Calculated properties

Within TPSS, Al3B3N5Sb (P3m1, No. 156) is found to have a calculated bandgap energy of 0.00 eV.
Within DFT-PBE, Re2SeTe3 (Imm2, No. 44) is found to have a calculated bandgap energy of 0.00 eV.